Computed values

Si–H bond scission by OH⁻(aq) in the SiGe model cluster Si(GeH₃)₂(SiH₃)–H (3 extra explicit H2O, [etchant] = 1 M, associative pathway) was studied in ωB97M-V/SMD//B3LYP-D4 (remark: this method missed its lab check), where its electronic energy of the product complex relative to the separated reactants equals -87.1 kJ/mol.